compound, symmetry, case, method, result, lab value
RhCuZn2, "Fm-3m, cubic", (331) surface, r2SCAN, E_surf 1.5 J m-2, -
La2RuN3, "Immm, orthorhombic", -, r2SCAN, E_form -1.1 eV per atom, -
Al2Se3, "Pnma, orthorhombic", -, r2SCAN+rVV10, density ρ 4.16 g cm⁻³; energy of cohesion 4.08 eV per atom, "Al2Se3 (defect wurtzite, P63mc): density 3.91 g/cm³; Al2Se3 (phase not stated): cohesive energy 3.93 eV per atom (heats of formation)"
Cu2ZnMnIn2O6, "Pm, monoclinic", start: HSE06, spin-polarised G₀W₀@HSE06, separation between the conduction band edge and the lowest unoccupied d level in G₀W₀ starting from HSE06 4.22 eV, -